Calculated properties

At the HSE06 hybrid DFT level, Pd2Au2Sn (space group I4/mmm) (remark: doubtful: it includes the strain energy of another functional's geometry) shows an enthalpy of formation of -0.4 eV per atom. According to GGA-PBEsol, NaLiIn2Se4 (space group I-4) has an enthalpy of formation of -0.8 eV per atom. According to PET-MAD-S 1.6 (machine-learned potential), ZrWSn2Se3S5 (space group P1) has an enthalpy of formation of -0.8 eV per atom. At the PET-OMat-S (machine-learned potential) level, NbTi3C4 (space group Cmmm) shows an enthalpy of formation of -0.8 eV per atom. According to HSE06 hybrid DFT, Cs2MgPbS4 (space group I-42m) has an enthalpy of formation of -1.0 eV per atom. At the optB88-vdW level, PbGe2Br6 (space group C2/m) (remark: doubtful: it includes the strain energy of another functional's geometry) shows an enthalpy of formation of -1.0 eV per atom. According to r2SCAN meta-GGA, MgLi2SbS4 (space group I-42m) has an enthalpy of formation of -1.0 eV per atom. At the r2SCAN meta-GGA level, Ta6GaSi (space group Pm-3) shows an enthalpy of formation of -0.2 eV per atom. According to HSE06 hybrid DFT, Zr2WN3 (space group Immm) has an enthalpy of formation of -1.2 eV per atom. At the WC level, Cu2CdSiS2TeSe (space group P1) (remark: doubtful: it includes the strain energy of another functional's geometry) shows an enthalpy of formation of -0.4 eV per atom. At the TM level, CdIn2SiO6 (space group R-3) shows an enthalpy of formation of -1.9 eV per atom. At the GGA-PBEsol level, MgCd3SeTe3 (space group Pm) shows an enthalpy of formation of -0.5 eV per atom. At the PBEsol+D3 level, In3Ga2AlP6 (space group C222) (remark: doubtful: it includes the strain energy of another functional's geometry) shows an enthalpy of formation of -0.3 eV per atom. According to OFR2, Cu2InMnSe4 (space group I-42m) (remark: doubtful: it includes the strain energy of another functional's geometry) has an enthalpy of formation of -0.4 eV per atom. According to r2SCAN meta-GGA, W4TaN5 (space group P-6m2) has an enthalpy of formation of -0.4 eV per atom. According to HSE06 hybrid DFT, MgHgZnTe3 (space group Pmm2) (remark: doubtful: it includes the strain energy of another functional's geometry) has an enthalpy of formation of -0.6 eV per atom. According to HSE06 hybrid DFT, Hf3TaC (space group Pm-3m) has an enthalpy of formation of -0.2 eV per atom. According to HSE06 hybrid DFT, AlGa3O4 (space group C2) has an enthalpy of formation of -1.8 eV per atom. At the DFT-LDA level, Mo4S3SeTe4 (space group P3m1) (remark: doubtful: it includes the strain energy of another functional's geometry) shows an enthalpy of formation of -0.4 eV per atom. According to GGA-PBEsol, ZnCdGa4O8 (space group F-43m) has an enthalpy of formation of -1.8 eV per atom. At the GGA-PBEsol level, TiRhSn (space group P6_3/mmc) shows an enthalpy of formation of -0.6 eV per atom. According to DFT-LDA, KAuF6 (space group R-3) (remark: doubtful: it includes the strain energy of another functional's geometry) has an enthalpy of formation of -1.7 eV per atom. At the r2SCAN+D3(BJ)-ATM level, BiGaF6 (space group R-3) shows an enthalpy of formation of -2.7 eV per atom. At the WC level, Cr2MoRh9 (space group P-3m1) (remark: doubtful: it includes the strain energy of another functional's geometry) shows an enthalpy of formation of -0.2 eV per atom.